Calculated properties

[HSE06 on r2SCAN geometries] amorphous InGaZnO4 of low density (4.75 g/cm³), In atom (neighbours O at 2.07, 2.10, 2.11, 2.23, 2.41 and 2.54 Å; nearest metal In at 3.13 Å; 5.54 Å from the defect) at an O vacancy holding one H (charge 0; as H on metal; the missing O was bonded to 3 In; nearest metals In at 2.3 Å, In at 2.3 Å, In at 3.0 Å, Zn at 3.2 Å and Ga at 3.2 Å) (remark: not checked against measurements; a learned potential made the glass; this method's Ga and In couplings were 30 to 70% too small in two measured radicals; the isotropic part lacks core polarization; this form is never the stable one in HSE06): isotropic hyperfine parameter a for In-115 = 74.8 MHz, principal hyperfine parameter Aii of ¹¹⁵In (smallest in magnitude) = 73.8 MHz, ¹¹⁵In HFCC (intermediate-magnitude principal component) = 74.7 MHz, ¹¹⁵In A-tensor principal value (largest by absolute value) = 75.9 MHz